{"formula": "Pb monomer on W(100)", "xc": "r2SCAN+rVV10", "remark": "this method missed its lab check on barriers; the slab's magnetism may be an artefact", "hopping diffusion barrier in the second easiest direction [eV]": 1.215}
{"formula": "single Pt atom adsorbed on clean InAs(110)", "xc": "GGA-PBEsol", "remark": "the same calculation in r2SCAN+rVV10 missed its lab check on barriers; the adatom is metastable, as it's lower once it enters or rearranges the surface; it may sink or react before it hops", "hopping diffusion barrier in the second easiest direction [eV]": 1.363}
{"formula": "single S atom adsorbed on clean InP(110)", "xc": "r2SCAN+rVV10", "remark": "this method missed its lab check on barriers; probably depends on the cell's size", "hopping diffusion barrier in the second easiest direction [eV]": 0.958}
{"formula": "single Co adatom on Cu(100) with 0.25 ML W substituted into the top layer", "xc": "r2SCAN+rVV10", "remark": "not checked against measurements; the adatom is metastable, as it's lower once it enters or rearranges the surface; the adatom is partly embedded, or the surface buckles under it; probably depends on the cell's size; the added element's arrangement is assumed", "hopping diffusion barrier in the second easiest direction [eV]": 0.710}